{"compound": "cubic Pb2FeTaO6 (lead ferrotantalate)", "space_group": "Fm-3m, No. 225", "system": "under uniaxial strain of +3% in the [111] direction, other dimensions fixed", "method": "DFT-PBEsol", "remark": "not the ground state; doubtful: the cells may be in different spin or electronic states, so their differences needn't come from the stated change", "strain energy [meV per atom]": 0.956}
{"compound": "YSbTe2Se", "system": "sheet", "method": "hybrid DFT (HSE06)", "remark": "doubtful", "E_vac − E_VBM [eV]": 6.37}
{"compound": "orthorhombic Ga5NSb4", "space_group": "Imm2, No. 44", "method": "MACE-MPA-0 (machine-learned potential)", "remark": "without LO-TO splitting", "top zone-centre optical mode [1/cm]": 478}
{"compound": "trigonal Zr3V2S2Se8", "space_group": "P3m1, No. 156", "method": "PBE+D3(BJ)", "D(E) averaged from about 0.4 eV below to about 0.4 eV above EF [states/eV per atom]": 0.428, "spin polarisation near the Fermi level [%]": 58.55, "largest single-site spin moment (m_max) [μ_B]": 1.217}
{"compound": "trigonal Li2ZrF6 (dilithium hexafluorozirconate)", "space_group": "P-31m, No. 162", "method": "SCAN", "calculated lowest direct bandgap [eV]": 7.715}
{"compound": "tetragonal CdSnTe2", "space_group": "P4mm, No. 99", "method": "DFT (LDA)", "D(E) averaged from about 0.2 eV below to about 0.2 eV above EF [states/eV per atom]": 0.434}
{"compound": "trigonal ordered GaSe0.25S0.75", "space_group": "P3m1, No. 156", "system": "+0.5% (0001) biaxial strain", "method": "PBE+D3(BJ)", "remark": "without LO-TO splitting", "top zone-centre optical mode [1/cm]": 346}
{"compound": "Ba2CuO2Cl", "space_group": "R-3m", "system": "-2% biaxial strain in the (0001) plane", "method": "DFT-PBEsol", "lowest optical phonon frequency at Γ (imaginary shown as negative) [1/cm]": 43.02, "average ε∞": 3.844, "directionally averaged long-wavelength refractive index": 1.960, "signed birefringence (nε − nω)": -0.089}